Calculated properties

[HSE06] Ce1 Cl6 Cs2 [P3̄m1, #164]: formation energy = -2.25 eV atom⁻¹ [experiment: Ce1 Cl6 Cs2 (phase not stated): formation enthalpy = -1974.1 kJ/mol (298 K)]